Computed values

Ge3C [P3m1] | vdW-DF-C09 | bulk modulus: 85 GPa
ordered MgS₀.₅Se₀.₅ [No. 156] | PBE | bulk modulus: 50 GPa